With r2SCAN-D4//ωB97X-D3(BJ), we obtain for the gas-phase dissociative ionization e⁻ + GaMe3(NHMe2) → GaMe3 + HNMe2⁺ + 2 e⁻ (remark: not checked against measurements) a thermodynamic energy threshold E_thr at 0 K of 8.82 eV.
With ωB97M-V//ωB97X-D3(BJ), we obtain for the gas-phase ion-pair formation e⁻ + AlMe(OH) → Al(OH)⁺ + CH3⁻ + e⁻ (remark: not checked against measurements) a thermodynamic energy threshold E_thr at 0 K of 10.28 eV.
With PBE0-D3(BJ)//ωB97X-D3(BJ), we obtain for the gas-phase ion-pair formation e⁻ + MoCpH(CO)3 → MoH(CO)3⁺ + Cp⁻ + e⁻ (remark: not checked against measurements) a thermodynamic energy threshold E_thr at 0 K of 10.44 eV.
Calculations on the gas-phase dissociative electron attachment e⁻ + ZrCpH2 → ZrH2 + Cp⁻ with CCSD(T)//ωB97X-D3(BJ) (remark: not checked against measurements) yield a thermodynamic energy threshold E_thr at 0 K of 3.05 eV.
Calculations on the gas-phase dissociative electron attachment e⁻ + CoMe(CO)2 → Co(CO)2 + CH3⁻ with CCSD(T)//ωB97X-D3(BJ) (remark: not checked against measurements) yield a thermodynamic energy threshold E_thr at 0 K of 1.69 eV.
Calculations on SeH⁻ formation from gaseous SeH(NH2) by electron-induced dipolar dissociation with loss of NH2⁺ with CCSD(T)//ωB97X-D3(BJ) (remark: not checked against measurements) yield a thermodynamic energy threshold E_thr at 0 K of 11.32 eV.
With ωB97M-V//ωB97X-D3(BJ), we obtain for the gas-phase dissociative electron attachment e⁻ + SnFBr2 → SnBr2⁻ + F (remark: not checked against measurements) a thermodynamic energy threshold E_thr at 0 K of 1.27 eV.
With r2SCAN-D4//ωB97X-D3(BJ), we obtain for the gas-phase dissociative electron attachment e⁻ + GeMe(OMe)2 → GeMe(OMe) + OCH3⁻ (remark: not checked against measurements) a thermodynamic energy threshold E_thr at 0 K of 0.75 eV.
Calculations on the gas-phase dissociative electron attachment e⁻ + TiF4(py) → TiF4⁻ + pyridine (py: pyridine) with PBE0-D3(BJ)//ωB97X-D3(BJ) (remark: not checked against measurements) yield a thermodynamic energy threshold E_thr at 0 K of -0.75 eV.
Calculations on the gas-phase dissociative ionization e⁻ + MgCl(OEt) → Mg(OEt)⁺ + Cl + 2 e⁻ with PBE0-D3(BJ)//ωB97X-D3(BJ) (remark: not checked against measurements) yield a thermodynamic energy threshold E_thr at 0 K of 12.02 eV.
With CCSD(T)//ωB97X-D3(BJ), we obtain for the gas-phase dissociative electron attachment e⁻ + RhMeF → RhF + CH3⁻ (remark: not checked against measurements) a thermodynamic energy threshold E_thr at 0 K of 2.20 eV.
With r2SCAN-D4//ωB97X-D3(BJ), we obtain for the gas-phase DI process e⁻ + GeF2(NH2) → 2e⁻ + GeF2⁺ + NH2 (remark: not checked against measurements) a thermodynamic energy threshold E_thr at 0 K of 12.81 eV.
With r2SCAN-D4//ωB97X-D3(BJ), we obtain for the Cl-loss channel forming IrCl(OH)⁻ in DEA to gaseous IrCl2(OH) (remark: not checked against measurements; a ground state's spin is unsure) a thermodynamic energy threshold E_thr at 0 K of 0.53 eV.
With CCSD(T)//ωB97X-D3(BJ), we obtain for dissociative ionization of gaseous MoFCl2 into MoCl2 + F⁺ + 2 e⁻ by electron impact (remark: not checked against measurements) a thermodynamic energy threshold E_thr at 0 K of 22.53 eV.
With ωB97M-V//ωB97X-D3(BJ), we obtain for the gas-phase dissociative electron attachment e⁻ + Mo(NtBu)2Cl → Mo(NtBu)Cl + NtBu⁻ (remark: not checked against measurements) a thermodynamic energy threshold E_thr at 0 K of 4.03 eV.
With ωB97M-V//ωB97X-D3(BJ), we obtain for the gas-phase dissociative electron attachment e⁻ + ZnMe(hfac) → Zn(hfac) + CH3⁻ (hfac: hexafluoroacetylacetonato) (remark: not checked against measurements) a thermodynamic energy threshold E_thr at 0 K of 3.15 eV.